At the B3LYP-D4/C-PCM with no outer waters level, aqueous [MnF4(H2O)2]⁻ (octahedral, quintet) shows a d(Mn–F) of 1.857 Å and a Mn–OH2 bond length of 2.350 Å.